- ordered Cd$_{0.25}$Zn$_{0.75}$Se (No. 160), (11$\bar{2}$0) in-plane biaxial strain of +2.4%: Stillinger-Weber (force field) lowest zone-center optical phonon frequency (negative if imaginary) 50.73 cm^-1
- TaV$_{5}$Pd$_{4}$ (No. 65): PET-MAD-S 1.6 (machine-learned potential) heat of formation -0.2 eV atom⁻¹
- TiVC (No. 11): GAM volume 12 Å³/atom
- LiCuSc$_{2}$Te$_{4}$ (No. 121): MVS (remark: doubtful) m$_{h}$* (harmonic average over directions) 1.652 m₀
- K$_{2}$HfI$_{6}$ (No. 148): PET-OMat-S+D3(BJ) (machine-learned potential) (remark: without LO-TO splitting) ω$_{max}$(Γ) 150 cm^-1
- NbW$_{3}$ (No. 71): LAK heat of formation 0.0 eV atom⁻¹
- 2H-TaS$_{2}$: LDA (VWN) density of electronic states g(E) within roughly 0.2 eV on either side of the Fermi level 0.797 states/eV per atom
- Pb$_{3}$Si$_{2}$C$_{3}$ (No. 42): DFT (PBEsol) calculated band-gap energy 0.0 eV
- Sr2FeO2F2 (I4/mmm): DFT (r2SCAN) calculated band-gap energy 0.0 eV
- TlHHfF$_{6}$ (No. 1): DFT (r2SCAN) (remark: doubtful) m$_{h}$* (harmonic average over directions) 4.541 m₀
- Cu$_{2}$Al$_{3}$ (No. 164): optPBE-vdW lowest zone-center optical phonon frequency (negative if imaginary) 106.9 cm^-1
- ordered Cd$_{0.75}$Zn$_{0.25}$Te (No. 25): DFT (r2SCAN) m$_{h}$* (harmonic average over directions) 0.226 m₀, max. Γ phonon freq. (computed cell) 169.4 cm^-1